With HSE06, we obtain for MgIn2GeN4 (I-42m) a theoretical band gap of 1.94 eV.

With HSE06, we obtain for Na6BiTaO8 (P2) a theoretical band gap of 3.61 eV.

Calculations on In2SeS2 (R-3m) with HSE06 with spin-orbit coupling yield a theoretical band gap of 1.04 eV.

In experiments on In2O3 (R-3c), the optical gap is 3.7 eV (corundum (α)). With evGW0, we obtain for corundum-type In2O3 (R-3c) a theoretical band gap of 3.20 eV.

With r2SCAN, we obtain for YHf2GaN (Cmcm) a theoretical band gap of 0.00 eV.

With B3LYP, we obtain for Cu15Al16RhTe16S16 (P1) a theoretical band gap of 2.17 eV.

Calculations on CsPaAs2 (P63/mmc) with r2SCAN yield a theoretical band gap of 1.30 eV.

With HSE06, we obtain for Li3TlGa2O6 (Cmc21) a theoretical band gap of 2.24 eV.

Experiment gives Cu2ZnSiS4 (orthorhombic, wurtzite-derived, Pmn21) a band gap of 3.25 eV. Calculations on kesterite Cu2ZnSiS4 (I-4) with DD-RSH-CAM with spin-orbit coupling yield a theoretical band gap of 3.66 eV.

Calculations on FeSiO3 (C2/c) with r2SCAN+U yield a theoretical band gap of 2.60 eV.

With PBEsol, we obtain for ZnSnF4 (C2/c) a theoretical band gap of 2.87 eV.

Calculations on Tl2SrO2 (P63/mmc) with rev-vdW-DF2 yield a theoretical band gap of 1.38 eV.